Calculated properties

formula & space group & case & functional & result \\
\hline
ordered Hf$_{0.25}$Zr$_{0.5}$Ti$_{0.25}$O$_2$ & #121 & - & GGA-PBE & formation energy -3.4 eV/atom \\
Li$_3$LaCSe & #156 & (11$\bar{2}$0) slab, 4.0 Å film & GGA-PBEsol & ionization potential 3.0 eV \\